Computed values

Compound  Symmetry  Case  Functional  Result
WNi2Zn3  P4/mmm  -  HISS  density of states within about 0.2 eV of the Fermi level 0.303 states/eV per atom
HfZr3N4  C2/m, No. 12  -1.5% uniaxial strain parallel to [100]  vdW-DF2  density of states within about 0.2 eV of the Fermi level 0.353 states/eV per atom; energy relative to the unstrained cell 2.627 meV/atom; uniaxial stress, positive in tension -4.250 GPa
hcp Ru  P63/mmc  -0.8% biaxial strain in the (0001) plane  DFT-PBEsol  density of states within about 0.2 eV of the Fermi level 0.755 states/eV per atom; mean Fermi velocity 7.178 10⁵ m/s; energy relative to the unstrained cell 3.796 meV/atom; mean in-plane stress, positive in tension -6.067 GPa
MgRuGa  Amm2  -  vdW-DF3-opt1  density of states within about 0.2 eV of the Fermi level 0.369 states/eV per atom